the gas-phase dissociative electron attachment e⁻ + SbCl2(OMe) → SbCl2⁻ + OCH3; r2SCAN-D4//ωB97X-D3(BJ) (remark: not checked against measurements; a ground state's spin is unsure); thermodynamic threshold (T = 0 K) 1.19 eV